Simulation summary

When Zr2Ga (P6_3/mmc, no. 194) is calculated with DFT (r2SCAN), the colour parameter L* is 76, the colour parameter a* is 0.00, the CIELAB b* (+ yellow, − blue) is -3 and the chroma in the CIE L*a*b* colour space is 3.